Calculated properties

ordered ZnSe0.5Te0.5 (P3m1), (10-10) plane strained biaxially by +2%, remaining dimensions unchanged by DFT-PBE (remark: doubtful: the gap is so narrow that the bands may be inverted) => me* 0.06 m0
SnO2 (P42/nmc) by DFT-PBEsol => me* 0.15 m0; vs lab value: SnO2 (P42/mnm): electron mass 0.3 m_e (density-of-states)
ordered W0.5Mo0.5Te2 (P-6m2) by SCAN => me* 0.45 m0
ordered AlAs0.75Sb0.25 (R3m), P = 8 GPa by DFT-r2SCAN => me* 0.31 m0
SrPbZr2O6 (I4mm) by optB88-vdW => me* 0.45 m0
LiNbS3 (R3c) by DFT-r2SCAN => me* 0.72 m0
NaLaHf2O6 (P4/mmm) by PBEsol+U (remark: doubtful) => me* 0.60 m0
In2GaAlO6 (P-6m2), +1% biaxial strain in the (11-20) plane by DFT (LDA) => me* 0.23 m0